Simulation summary

Within rVV10, C22H4F8O2 in P-1 (at 4 GPa) is found to have a minimum optical phonon frequency ω_min at the Γ point (imaginary modes negative) of 54.62 cm^-1.
Ga4SbSe3 in I4/mmm was studied in PBEsol, where its minimum optical phonon frequency ω_min at the Γ point (imaginary modes negative) equals 19.40 cm^-1.
PbZnCu2S4 in Ama2 was studied in MACE-MPA-0 (machine-learned potential), where its minimum optical phonon frequency ω_min at the Γ point (imaginary modes negative) equals 41.17 cm^-1.
Within MACE-MPA-0+D3(BJ) (machine-learned potential), Cs2SeCl2Br4 in I4/mmm is found to have a minimum optical phonon frequency ω_min at the Γ point (imaginary modes negative) of 33.16 cm^-1.
Within vdW-DF-C09, ZnAg2SiTe4 in I-4 is found to have a minimum optical phonon frequency ω_min at the Γ point (imaginary modes negative) of 22.80 cm^-1.
Within Stillinger-Weber (force field), ZnHg4SeTe4 in R3m is found to have a minimum optical phonon frequency ω_min at the Γ point (imaginary modes negative) of 22.32 cm^-1.
Ti2Pt3 in Cmcm was studied in PET-MAD-S 1.6 (machine-learned potential), where its minimum optical phonon frequency ω_min at the Γ point (imaginary modes negative) equals 56.39 cm^-1.
PbCu2BeTe4 in I-4 was studied in PET-MAD-S 1.6 (machine-learned potential), where its minimum optical phonon frequency ω_min at the Γ point (imaginary modes negative) equals 52.19 cm^-1.
GaLiGeSe4 in I-4 was studied in MACE-MPA-0 (machine-learned potential), where its minimum optical phonon frequency ω_min at the Γ point (imaginary modes negative) equals 64.41 cm^-1.
Within PET-OMat-S (machine-learned potential), NiCo2Si2 in R3m is found to have a minimum optical phonon frequency ω_min at the Γ point (imaginary modes negative) of 168.2 cm^-1.
Within SevenNet-l3i5 (machine-learned potential), Co6NbTi5 in Immm (remark: doubtful: it relaxed to a cell whose proportions differ from the given one's by over 8%) is found to have a minimum optical phonon frequency ω_min at the Γ point (imaginary modes negative) of 47.55 cm^-1.
Within PET-MAD-S 1.6 (machine-learned potential), B6NP4As in P3m1 is found to have a minimum optical phonon frequency ω_min at the Γ point (imaginary modes negative) of 106.9 cm^-1.
Within MACE-MPA-0 (machine-learned potential), Ni6Ga2Al in C2/m is found to have a minimum optical phonon frequency ω_min at the Γ point (imaginary modes negative) of -69.15 cm^-1.
Within MACE-MPA-0+D3(BJ) (machine-learned potential), InAlCl6 in C2/c is found to have a minimum optical phonon frequency ω_min at the Γ point (imaginary modes negative) of 51.09 cm^-1.
strontium nitride chloride in R-3m was studied in r2SCAN, where its minimum optical phonon frequency ω_min at the Γ point (imaginary modes negative) equals 109.3 cm^-1.
PbSr2Sb2 in Cmc21 was studied in MACE-MPA-0 (machine-learned potential), where its minimum optical phonon frequency ω_min at the Γ point (imaginary modes negative) equals 35.57 cm^-1.
semseyite (Pb9Sb8S21) (+1.12% shear, axes [100] and [010]) was studied in PBEsol, where its minimum optical phonon frequency ω_min at the Γ point (imaginary modes negative) equals 11.28 cm^-1.
TiC in Cmmm was studied in PET-OMat-S (machine-learned potential), where its minimum optical phonon frequency ω_min at the Γ point (imaginary modes negative) equals -97.56 cm^-1.
Within PBEsol, PtCoFeV in Pmmm (remark: doubtful) is found to have a minimum optical phonon frequency ω_min at the Γ point (imaginary modes negative) of 115.6 cm^-1.
Within PBEsol, W2GaC in R3m is found to have a minimum optical phonon frequency ω_min at the Γ point (imaginary modes negative) of 99.06 cm^-1.
Within MACE-MPA-0 (machine-learned potential), Ru7PdGe4 in P-3m1 is found to have a minimum optical phonon frequency ω_min at the Γ point (imaginary modes negative) of 57.42 cm^-1.
Pt5Co3Ti in Imm2 was studied in SevenNet-l3i5 (machine-learned potential), where its minimum optical phonon frequency ω_min at the Γ point (imaginary modes negative) equals 77.16 cm^-1.
TaBiSr2O6 in Fm-3m was studied in MACE-MPA-0 (machine-learned potential), where its minimum optical phonon frequency ω_min at the Γ point (imaginary modes negative) equals -205.0 cm^-1.
InHgAsSe in R3m was studied in PBEsol, where its minimum optical phonon frequency ω_min at the Γ point (imaginary modes negative) equals 27.58 cm^-1, its optical reflectance for 589 nm light equals 39.29 %, its refractive index n (λ = 589 nm) equals 3.397, its imaginary refractive index (589 nm) equals 1.746, its refractive index n (λ = 193 nm) equals 1.488 and its imaginary refractive index (193 nm) equals 2.079.
Within EAM (force field), CoNi4Pt5 in P4/mmm is found to have a minimum optical phonon frequency ω_min at the Γ point (imaginary modes negative) of 41.29 cm^-1.
CdAg2GeSe2Te2 in P1 was studied in PET-MAD-S 1.6 (machine-learned potential), where its minimum optical phonon frequency ω_min at the Γ point (imaginary modes negative) equals 15.43 cm^-1.
Within MACE-MPA-0 (machine-learned potential), CaCoNiSiGe in P4mm is found to have a minimum optical phonon frequency ω_min at the Γ point (imaginary modes negative) of 51.91 cm^-1.
InAl2GaAs2Bi2 in Cm was studied in PET-MAD-S 1.6 (machine-learned potential), where its minimum optical phonon frequency ω_min at the Γ point (imaginary modes negative) equals 37.40 cm^-1.
SnAl2Rh2 in P-3m1 was studied in PBEsol, where its minimum optical phonon frequency ω_min at the Γ point (imaginary modes negative) equals 122.0 cm^-1.
AuNiZr2 in Pmc21 was studied in MACE-MPA-0 (machine-learned potential), where its minimum optical phonon frequency ω_min at the Γ point (imaginary modes negative) equals 65.00 cm^-1.
Within r2SCAN, a 2D sheet of Bi2O2ClBr is found to have a minimum optical phonon frequency ω_min at the Γ point (imaginary modes negative) of 58.63 cm^-1.
Within PBEsol, Na2K2PoSe in P4/nmm is found to have a minimum optical phonon frequency ω_min at the Γ point (imaginary modes negative) of 22.38 cm^-1.